First-principles data

Task: estimate the the study of a defect (r2SCAN+rVV10, against HSE06's band edges) result for a sulfur-for-iodine substitution (S_I) in trigonal AcH₂I (space group P3̄m1).
Answer: E_form (mid-gap Fermi level, growth conditions favoring the defect) 2.67 eV

Task: estimate the r2SCAN meta-GGA result for Mn13Ge2 (space group P-1).
Answer: mean energy for a set of vacant lattice sites 1.01 eV

Q: What does r2SCAN meta-GGA give for orthorhombic NdPd₂Si(011) (space group Pnma)?
A: The vacuum work function is 2.6 eV.

Q: What does r2SCAN meta-GGA give for rhombohedral YSc(BO₃)₂ (space group R3̄)?
A: The calculated density is 3.83 g/cm3, the energy relative to competing phases is 7 meV per atom and the cohesive energy is 7.05 eV atom⁻¹.

Task: estimate the PBEsol against the same mixture relaxed again result for monoclinic Hf₅TaN₆ (space group C2/m) (compare: mixture).
Answer: PBEsol energy relative to the mixture of competing phases 58 meV per atom

Q: What does r2SCAN meta-GGA give for tetragonal Zr₂TaSi₂ (space group P4/mbm)?
A: The compression modulus is 165 GPa.

Task: estimate the r2SCAN meta-GGA result for orthorhombic Zr₃InN (space group Cmcm).
Answer: average volume per atom 19 Å3/atom

Task: estimate the r2SCAN meta-GGA result for orthorhombic Sc₅Si₄ (space group Pnma).
Answer: mean energy for a set of vacant lattice sites 1.49 eV

Q: What does r2SCAN+rVV10 give for tetragonal ZnZrN₂ (space group I4₁/amd)?
A: The calculated density is 6.68 g/cm3, the energy relative to competing phases is 68 meV per atom and the cohesive energy is 5.42 eV atom⁻¹.

Task: estimate the r2SCAN meta-GGA result for monoclinic Pb₂WO₅(110) (space group C2/m).
Answer: E_ads(H₂O) on a metal or metalloid ion -0.56 eV

Q: What does r2SCAN meta-GGA give for Cu32F (space group P-43m) (no spin)?
A: The enthalpy of formation is 0.0 eV atom⁻¹.

Q: What does r2SCAN meta-GGA give for cubic perovskite SrMnO₃(211)?
A: The surface energy is 1.3 J m⁻².

Q: What does r2SCAN meta-GGA give for rhombohedral Hf₃ZrO (space group R3̄)?
A: The calculated density is 11.56 g/cm3, the energy relative to competing phases is 22 meV per atom, the cohesive energy is 6.70 eV atom⁻¹ and the density of states at the Fermi level is 0.39 per eV per atom.

Task: estimate the HSE06 hybrid DFT result for Cu2BeSnS4 (space group I-42m).
Answer: calculated smallest valence-to-conduction band separation at the same k-point 1.29 eV, calculated SOC-corrected band gap 1.28 eV, calculated density 4.30 g/cm3 and energy relative to competing phases 8 meV per atom

Q: What does r2SCAN meta-GGA give for the (001) surface of La2SnTe (space group C2/c)?
A: The r2SCAN energy change on adsorption of H₂ without dissociation is -0.16 eV.

Q: What does r2SCAN+rVV10 give for Na3AlP2 (space group Ibam)?
A: The compression modulus is 30 GPa.

Q: What does r2SCAN+rVV10 give for arsenopyrite (FeAsS) (elements: metals)?
A: The minimum anti-site pair energy is 4.18 eV.

Q: What does HSE06 hybrid DFT give for CaO (space group F-43m)?
A: The net magnetic moment μ is 0.0 μB per atom.

Q: What does r2SCAN meta-GGA give for the (001) surface plane of popovite (Cu₅O₂(AsO₄)₂)?
A: The surface energy is 0.7 J m⁻².

Q: What does r2SCAN+rVV10, against HSE06's band edges give for hydrogen in an interstitial position (Hᵢ) in trigonal Bi₄As₂S₃ (space group P3̄m1)?
A: The H⁺ interstitial formation energy at the valence band edge is 0.21 eV.

Task: estimate the r2SCAN meta-GGA result for chlorine in an interstitial position (Clᵢ) in orthorhombic Ti₂Ge₃Si (space group C222₁).
Answer: change in cell volume induced by one extra chlorine atom 28.6 Å3 and change in total magnetic moment of the cell on adding one Cl atom 0.00 Bohr magnetons

Task: estimate the HSE06 hybrid DFT result for KSmTe2 (space group R-3m) (remark: 4f levels left out).
Answer: calculated bandgap 1.9 eV

Task: estimate the HSE06 with spin-orbit coupling where it matters, over all directions result for monoclinic Ga₃BN₄ (space group Cm).
Answer: conduction-band effective mass 0.31 m_0

Task: estimate the r2SCAN meta-GGA result for La2P4O13 (space group C2221).
Answer: calculated density 3.44 g/cm3, energy relative to competing phases 20 meV per atom and cohesive energy 5.96 eV atom⁻¹